Calculated properties

carbon interstitial close to the amorphous Al2O3/amorphous InGaZn4O7 interface, 1.8 Å into the amorphous InGaZn4O7 from interface 1, bonded to 3 O at charge +4, bonded to 1 O + 2 Zn at charge 0, Fermi level at the VBM of amorphous InGaZn4O7, against graphite | HSE06 (remark: one site in one model; not converged with the cell's size; its depth differs with its charge; not checked against measurements) | formation energy (charge +4): -6.93 eV | formation energy (charge +3): -3.69 eV | formation energy (charge +2): -2.01 eV